First-principles data

compound; symmetry; method; elastic shear modulus [GPa]; E-modulus [GPa]; Poisson ratio (ν); mass per unit volume [g/cc]; bulk modulus of elasticity [GPa]; A_U
CaAg6O8; No. 225; r2SCAN; 23.3; 65.2; 0.40; 5.56; 110; 0.09
Ca6PtO8; No. 225; r2SCAN; 67.5; 169; 0.25; 4.44; 113; 0.16
La3ScSn2; No. 71; r2SCAN; 27.0; 68.9; 0.27; 6.00; 49.9; 0.44
Ta4VSi3; I4/mcm; r2SCAN; 126; 318; 0.26; 11.8; 224; 0.18